L12 TaRh3 [Pm-3m], Pb substituting for Rh, 1 in 24 | DFT (PBEsol) | ΔE_sub 1.9 eV
Sr2CuO3 [Immm], P substituting for O (next to 2 Cu), 1 in 15 | r²SCAN+rVV10 | DOS near EF (about ±0.4 eV) 0.206 states/eV per atom
Zr₆CN [#163], neutral N self-interstitial, 32 atoms per supercell, pure elements as reference | WC (remark: doubtful: it includes the strain energy of another functional's geometry) | formation energy -4.4 eV
MgHgSeTe [#25] | DFT (PBEsol) | theoretical widest DOS gap near the Fermi level EF 0.426 eV | theoretical energy gap between occupied and unoccupied states 0.426 eV
ScNiAl [#157], Ga-on-Al substitution, sublattice concentration 1/9 | r²SCAN+SOC (remark: doubtful: this method may have relaxed the cell to another structure than the given one) | DOS near EF (about ±0.4 eV) 0.654 states/eV per atom
beta′-MoO₃ [#14], Al-on-Mo substitution (site 2 of 2), sublattice concentration 1/8 | AM05 | total spin magnetic moment of the cell 3 μB | maximum spin magnetic moment on a single atom 0.894 μB
ThRuSi₃ [#107], (100) facet, 6.3 Å thick film | DFT (PBEsol) | theoretical E_gap 0.0 eV
Na2ScSbTe4 [P2/m], neutral Na vacancy (site 1 of 2), 32-atom cell, from the pure elements | HSE06 hybrid DFT (remark: doubtful: it includes the strain energy of another functional's geometry) | formation energy 2.1 eV
Ru₃CoNi₂Al₆ [#139], neutral missing Al atom (14-fold site), 24 atoms per supercell, pure elements as reference | HSE06 hybrid DFT (remark: doubtful: it includes the strain energy of another functional's geometry) | formation energy 4.3 eV
Li2FeAlO4 [Pmn21], neutral O vacancy (site 1 of 3), 32-atom cell, from the pure elements | DFT (PBEsol) (remark: doubtful) | formation energy 4.4 eV
CrRu₂ [#62], (010) facet, 8.0 Å thick film | N12 (remark: doubtful: it includes the strain energy of another functional's geometry) | surface energy σ 3.0 J/m^2
Ag₃PS₃ [#161] | MACE-MPA-0 (machine-learned potential) (remark: doubtful: it relaxed to a cell whose proportions differ from the given one's by over 8%) | bulk elastic modulus 32 GPa